When the WSSe/WSSe bilayer (AbA BcB, bottom layer S-W-Se, top layer Se-W-S, both read upward) (compressive normal stress of 2 GPa across the layers, letters run bottom to top, capital letters denote anions) is calculated with HSE06 on r2SCAN+rVV10 geometries (remark: not checked against measurements), the energy difference between the two topmost valence bands at K is 72 meV and the mean on-site electrostatic potential of the top layer with respect to that of the bottom layer is -53.8 mV.